DFT results

Q: What does LDA give for CFSr (space group C2/m, No. 12)?
A: The compression modulus is 70 GPa.

Task: estimate the PET-OMAD-S+D3(BJ) (machine-learned potential) result for Al2GaSe3 (space group C2/m, No. 12).
Answer: compression modulus 33 GPa